crystal & space group & case & functional & result \\
\hline
tetragonal YBaCuFeO$_{5}$ & P4mm, tetragonal & -0.5% isotropic strain within the (001) plane & PBE & volume 13 Å3/atom \\
YCu & Pm-3m & on the lattice of YZn & PBEsol & DOS within ~0.2 eV of E$_{F}$ 0.614 states/eV per atom; mean Fermi velocity ⟨v$_{F}$⟩ 5.582 10⁵ m/s \\
LuCoAl & Amm2 & - & PBE & lattice parameter a 8.329 Å; b-axis length 5.309 Å; lattice parameter c 9.074 Å \\
tetragonal Be$_{12}$Fe & I4/mmm, tetragonal & same cell size and shape as Be$_{12}$Ti & LDA & net spin moment 0.0 μ_B/atom \\